Ta6GaSb (Pm-3, No. 200) / mBEEF / density of states within about 0.2 eV of the Fermi energy 1.140 states/eV per atom